Crystal & Space group & System & Functional & Remark & Formation energy [eV per atom] & experiment \\
\hline
TaNbWSe$_4$S$_2$ & No. 8 & 2D slab, 1 monolayer & PET-MAD-S 1.6 (machine-learned potential) & doubtful: it includes the strain energy of another functional's geometry & -0.9 & - \\
antifluorite Li2Te & Fm-3m & - & vdW-DF-cx & doubtful: it includes the strain energy of another functional's geometry & -1.0 & formation enthalpy -355.64 kJ/mol (298.15 K) \\
aluminum arsenide & - & - & LAK & doubtful: it includes the strain energy of another functional's geometry & -0.6 & formation enthalpy -116.3 kJ/mol (298.15 K) \\
Al$_2$NP & No. 160 & - & DFT-LDA & - & -0.8 & - \\